Simulation summary

AlTaN2 (P6_3/mmc, no. 194) | r2SCANh | formation energy -1.42 eV per atom
BeGeAs2 (P41212) | r2SCAN | formation energy -0.15 eV per atom
HfTe (P4/nmm, no. 129) | r2SCAN+D4 | formation energy -0.79 eV per atom
La2Pd6Si (Fm-3m, no. 225) | r2SCAN | formation energy -0.88 eV per atom
SrCuAuO4 (C2/c, no. 15) | HSE06 | formation energy -1.11 eV per atom
CuPdVO6 (P4_2nm, no. 102) | r2SCAN | formation energy -1.20 eV per atom
Ni6GaO8 (Fm-3m) | r2SCAN | formation energy -1.25 eV per atom
NaLiSiB3 (R-3m, no. 166) | r2SCAN | formation energy -0.18 eV per atom